{"compound": "C15H18N2O4S", "space_group": "P-1, No. 2", "method": "r2SCAN", "E_g (r2SCAN, no SOC) [eV]": 3.02}
{"compound": "Na5CeSe4", "space_group": "Immm", "method": "r2SCAN+rVV10 shifted to the HSE06 gap", "E_onset (direct absorption, α = 1/μm) [eV]": 4.27, "theoretical absorption edge offset above E_g [eV]": 1.35, "E_onset (direct absorption, α = 10/μm) [eV]": 4.88, "589 nm absorption coefficient due to k-conserving transitions [per μm]": 0.00, "ideal solar conversion efficiency of a 0.5 micron thick PV cell without phonon-assisted absorption [%]": 0.8}
{"compound": "YAu7Al5", "space_group": "Imm2, No. 44", "method": "r2SCAN", "volume [Å3/atom]": 17.4}
{"compound": "ordered BaGe1.5Si0.5", "space_group": "Fmmm, No. 69", "method": "r2SCAN", "main component V_zz of the EFG tensor at Si [×10²¹ V/m²]": 0.43, "EFG asymmetry parameter η at the Si site": 0.42}
{"compound": "CdSn2O2Br2", "space_group": "C2/m, No. 12", "method": "r2SCAN+rVV10", "volume [Å3/atom]": 22.4}
{"compound": "Ti6Ru5Ir", "space_group": "Immm, No. 71", "method": "r2SCAN", "mean Bader charge on titanium atoms [e]": 1.47, "mean Bader charge on ruthenium atoms [e]": -1.38, "mean Bader charge on iridium atoms [e]": -1.92}
{"compound": "SrGa2Ge2", "space_group": "P-3m1", "method": "r2SCAN", "formation enthalpy [eV atom⁻¹]": -0.39}
{"compound": "Sr2HfSnO6", "space_group": "P2_1/c, No. 14", "method": "r2SCAN", "bulk/shear modulus ratio": 1.82, "longitudinal acoustic velocity [km/s]": 6.41, "sound velocity v_T (shear mode) [km/s]": 3.61, "v_m [km/s]": 4.02, "θ_Debye [K]": 503, "minimum lattice thermal conductivity [W/mK]": 1.3}